Calculated properties

* MgCdGe2As4 (I-4), (100) surface: r2SCAN meta-GGA r2SCAN-calculated energy of nondissociative adsorption of H2 -0.07 eV
* Th2CI3 (C2/m): r²SCAN+D4 theoretical density 7.01 g/cm^3, signed distance to the hull of all other phases (positive above) -25 meV/atom, DOS at EF 0.19 per eV per atom
* Ta3Ni7(001) (P-1): r2SCAN meta-GGA r2SCAN-calculated energy of nondissociative adsorption of CH4 -0.33 eV
* CaBi4O9 (Cmc21): r2SCAN meta-GGA bulk modulus 68 GPa
* Y8WNi8Bi7 (F-43m): r2SCAN meta-GGA calculated band gap 0.00 eV
* La3Tb(112) (I4/mmm): r2SCAN meta-GGA surface energy σ 0.80 J/m2
* Pt8Pb (C2/m), without spin polarization: r2SCAN meta-GGA theoretical density 20.02 g/cm^3, crystal binding energy relative to isolated atoms 5.37 eV/atom, DOS at EF 0.76 per eV per atom
* β′-molybdenum(VI) oxide(001): r2SCAN meta-GGA surface energy σ 0.29 J/m2
* Y6VO12 (R-3), (21-31) surface: r2SCAN meta-GGA ionization potential 5.89 eV
* GaAl4Sb5 (Imm2): the study of doping limits (r²SCAN+rVV10, against HSE06's band edges) depth of the n-type pinning level below the bottom of the conduction band 0.068 eV, p-type doping limit relative to the valence band maximum -0.56 eV
* rocksalt zirconium nitride(100) (Fm-3m): r2SCAN meta-GGA (remark: on (100), with the saddle 0.45 eV below the gas) activation barrier Ea for dissociative adsorption of H2O(g) calculated with the r2SCAN functional 0.00 eV
* KYMnWO6 (P21): r²SCAN+U enthalpy of formation -2.69 eV/atom